Calculated properties

Within DFT (r2SCAN), BiScMoO6 (space group Pca21) is found to have a least principal strain coefficient in a field along the polar axis of 0.3 pC/N, a largest coupling of a shear thickness vibration of 12.6 %, a largest transverse coefficient e31,f of a clamped film of 1.09 C/m² and a largest harvesting figure e31,f²/ε of 5.9 GPa.
Within r²SCAN+rVV10, from the Fermi surface, LiCa2PtN2 (space group Pmmm) is found to have a mean plasma frequency of 4.14 eV.
Within DFT (r2SCAN), CaCu4Al (space group Cmmm) is found to have a density of 5.78 g/cm³, an energy above competing phases of 0 meV/atom, a cohesive energy of 3.75 eV/atom and a states at Fermi level of 0.46 per eV per atom.
Within DFT (r2SCAN), Zr7B10N2 (space group P-6m2) is found to have a computed band gap of 0.0 eV.